DFT results

Task: estimate the r²SCAN with HSE06 band edges result for the Mg_{In} defect in InNbO4 in C2/m, no. 12 (growth conditions giving the lowest defect formation energy) (remark: further charges may be stable).
Answer: charge-state +1 formation energy (EF at the VB maximum) 1.29 eV, charge-state 0 formation energy (EF at the VB maximum) 2.20 eV and charge-state -1 formation energy (EF at the VB maximum) 3.00 eV

Task: estimate the r²SCAN with HSE06 band edges result for S vacancy in spinel Y2MgS4 in Fd-3m (in the growth that favours it most) (remark: further charges may be stable).
Answer: charge-state +2 formation energy (EF at the VB maximum) -2.63 eV, charge-state +1 formation energy (EF at the VB maximum) -0.43 eV and charge-state 0 formation energy (EF at the VB maximum) 2.29 eV